Simulation summary

amorphous TiSi2O6, one HCl molecule, at one cell's bottleneck, in a ring of 2 Ti, 4 Si and 6 O atoms, centred 1.8 Å from the nearest atom of the undisturbed glass, closest contact H to O 2.14 Å by PBE0-D3(BJ) on r2SCAN+rVV10 geometries (remark: not checked against measurements; a learned potential made the glass; for the intact gas, which may also react with the glass; counted from a lower form of the glass) -> activation energy for diffusion, from the most stable site to the top of the easiest path through the glass 1.88 eV
GeSe₂ (amorphous), one N2 molecule, at the bottleneck of one simulation cell, centered 2.4 Å from the nearest atom of the unperturbed glass, shortest guest–host contact N···Se 2.90 Å by PBE0-D3(BJ) on r2SCAN+rVV10 geometries (remark: not checked against measurements; a learned potential made the glass; counted from a lower form of the glass; the top is approximate, as no saddle converged) -> activation energy for diffusion, from the most stable site to the top of the easiest path through the glass 1.08 eV